According to HSE06 hybrid DFT, the (010) surface plane of PdNi₂Ge₂ (Pm) (d_slab = 9.2 Å) has a density of states within about 0.2 eV of the Fermi level of 0.363 states/eV per atom.

According to DFT (PBEsol), the (10-10) surface plane of ScPtSn (P6₃mc) (d_slab = 7.8 Å) has a density of states within about 0.2 eV of the Fermi level of 0.848 states/eV per atom.

At the HSE06 hybrid DFT level, the (110) surface of inverse Heusler Mn2CoGa (F-43m) (4.0 Å film) shows a density of states within about 0.2 eV of the Fermi level of 0.330 states/eV per atom, a spin polarisation near the Fermi level of -9.47 % and a largest spin moment on one atom of 4.244 μB.

According to BEEF-vdW, the (101) surface of Ti2Co (I4/mmm) (11.3 Å film) has a density of states within about 0.2 eV of the Fermi level of 1.014 states/eV per atom, a spin polarisation near the Fermi level of 0.84 % and a largest spin moment on one atom of 0.365 μB.

According to HSE06 hybrid DFT, Pd₄NiIn₅ (P4/mmm) has a density of states within about 0.2 eV of the Fermi level of 0.265 states/eV per atom.

According to DFT-LDA, Sn₅BiSb₄ (I4/mmm) has a density of states within about 0.2 eV of the Fermi level of 0.571 states/eV per atom.

According to r²SCAN-L, a free-standing 2D crystal of TiSbSe₄ (C2/m) (number of layers: 1) has a density of states within about 0.2 eV of the Fermi level of 0.398 states/eV per atom.

According to optPBE-vdW, the (010) surface plane of GeSi₃C₃Sn (Amm2) (d_slab = 13.8 Å) (remark: doubtful) has a density of states within about 0.2 eV of the Fermi level of 0.277 states/eV per atom.